Computed values

Task: estimate the GGA-PBE result for GePd₂Si₃W₃ (Fmm2) (remark: doubtful: the cell and its end members may not have kept one structure).
Answer: energy of mixing from WGeSi and WPdSi in the I4mm structure 126.1 meV/atom